DFT results

We ran rev-vdW-DF2 on the reaction MoCpCl* → MoCl* + (Cp)* on Mo(110) (remark: this method puts whole depositions too far uphill) and found that its energy change of the surface reaction, each species adsorbed on its own is 0.32 eV.